First-principles data

compound & symmetry & theory & remark & heat of formation [eV per atom] \\
\hline
TaMoRu4Rh2 & #123 & LAK & doubtful: it includes the strain energy of another functional's geometry & -0.18 \\